DFT results

Calculations on a shorted TiC/KNbO3/TiC ferroelectric capacitor (tetragonal P4mm film, all layers (001)-oriented) (16 cation planes thick, ending in NbO2 below and KO above, rock-salt TiC strained to fit the film, abrupt single-domain model) with PBEsol on r2SCAN+rVV10 geometries (remark: not checked against measurements; the electrode is strained by up to 8.1%) yield an energy of the up-polarized state relative to the down-polarized state of 0.02 J m⁻².
With spin-polarized r2SCAN+rVV10 on geometries relaxed without spin, we obtain for a SrRuO3/t-BaTiO3 (P4mm)/SrRuO3 (001) junction with RuO2-terminated electrodes at zero bias (short circuit) (17 cation planes thick, ending in BaO, cubic perovskite SrRuO3 strained to fit the film, abrupt single-domain model, with Sr in place of all the outermost cations at its top interface) (remark: not checked against measurements) an energy of the up-polarized state relative to the down-polarized state of -0.02 J m⁻².